Calculations on AcScNpO6 [P-31c] with HSE06 hybrid DFT yield a calculated band gap of 3.86 eV. With HSE06 hybrid DFT, we obtain for NiPd6Pt2 [C2/m] a calculated band gap of 0.00 eV. Calculations on ReF5 [C2/c] with HSE06 hybrid DFT yield a calculated band gap of 2.65 eV. Calculations on LaMnInS3 [P21/m] with HSE06 hybrid DFT yield a calculated band gap of 2.38 eV. Calculations on Fr2Cu3ZrF12 [R-3m] with HSE06 hybrid DFT yield a calculated band gap of 4.70 eV. Calculations on BaYCuTe3 [P21/m] with HSE06 hybrid DFT yield a calculated band gap of 1.03 eV. Calculations on Sr2NiPoO6 [C2/m] with HSE06 hybrid DFT yield a calculated band gap of 1.37 eV. With r2SCAN meta-GGA, we obtain for V2NiPt6 [Fmmm] a calculated band gap of 0.00 eV. With HSE06 hybrid DFT, we obtain for TlTaV2O8 [Pnma] a calculated band gap of 3.94 eV. Calculations on KBeScTe3 [Cmcm] with r²SCAN+rVV10 yield a calculated band gap of 1.12 eV. With r²SCAN+rVV10, we obtain for MnNpSn2S5 [Cmc21] a calculated band gap of 0.71 eV. Calculations on C12H8N6O2S2 [P-1] with HSE06 hybrid DFT yield a calculated band gap of 1.43 eV. Calculations on YbSe2 [P4/nmm] with HSE06 hybrid DFT yield a calculated band gap of 0.00 eV. With HSE06 hybrid DFT, we obtain for Rb2ZnSnCl6 [P1] a calculated band gap of 4.13 eV. Calculations on RbTa(AsO4)2 [C2/m] with HSE06 hybrid DFT yield a calculated band gap of 4.78 eV. With HSE06 hybrid DFT, we obtain for ZrSnF6 [P2/c] a calculated band gap of 5.03 eV.